First-principles data

When the Σ3 (111)[1-10] symmetric tilt grain boundary in fcc Cu (pulled along its normal at 0 K with the lateral lattice held, 12-site bicrystal 2.5 Å across at its narrowest with boundaries 12 Å apart) is calculated with RPBE (remark: not checked against measurements; too small to tell from the scatter between runs), the change in the ideal tensile strength from the perfect crystal's (that being pulled the same way in its smallest cell) is -0.2 %. When the (101)[010] symmetric tilt grain boundary in C11b WSi2 (pulled along its normal at 0 K with the lateral lattice held, 24-site bicrystal 3.2 Å across at its narrowest with boundaries 12 Å apart) is calculated with RPBE (remark: not checked against measurements), the change in the ideal tensile strength from the perfect crystal's (that being pulled the same way in its smallest cell) is -12.2 %. When the Σ7 (321)[-111] symmetric tilt grain boundary in bcc Mo (pulled along its normal at 0 K with the lateral lattice held, 30-site bicrystal 2.7 Å across at its narrowest with boundaries 13 Å apart) is calculated with PBEsol (remark: not checked against measurements), the change in the ideal tensile strength from the perfect crystal's (that being pulled the same way in its smallest cell) is -42.6 %. When the Σ3 (111)[1-10] symmetric tilt grain boundary in fcc Ir (pulled along its normal at 0 K with the lateral lattice held, 12-site bicrystal 2.7 Å across at its narrowest with boundaries 13 Å apart) is calculated with r²SCAN (remark: not checked against measurements), the change in the ideal tensile strength from the perfect crystal's (that being pulled the same way in its smallest cell) is -10.7 %.